Simulation summary

* interstitial C near the interface of nitrided SiO2 on the polar faces of 4H-SiC, 0.6 Å into the amorphous SiO2 from interface 2, the C face, (000-1), of 4H-SiC against nitrided SiO2, bonded to 1 N + 1 O + 1 Si at charge +2, bonded to 1 N + 1 O + 2 Si at charge -2: HISS (remark: one site in one model; includes a wider rearrangement of the stack; the same calculation in HSE06 missed its lab check) transition level above valence band of 4H-SiC (+2/0) 0.00 eV, transition level above valence band of 4H-SiC (0/-1) 3.24 eV